DFT results

| Formula | System | Method | Remark | ⁶⁷Zn NQCC (C_Q) [MHz] |
|---|---|---|---|---|
| a-InGaZnO4 (cooling rate 270 K/ps) | Zn atom (bonded to 5 O; 3.89 Å from the defect) at an O vacancy holding two H (charge 0; as two H on metals; the missing O was bonded to 3 Zn; nearest metals Zn at 1.6 Å, Zn at 2.1 Å, Zn at 2.3 Å, Zn at 3.1 Å and In at 3.7 Å) | HSE06 on r2SCAN geometries | such values missed their lab check; a learned potential made the glass | -9.7 |